Simulation summary

[HSE06] 2H-MoSe2, Sc substitutional on Mo: shortest Sc–Se separation, defect charge -3 = 2.59 Å, displacement of Sc from the lattice site in charge state -3 = 0.01 Å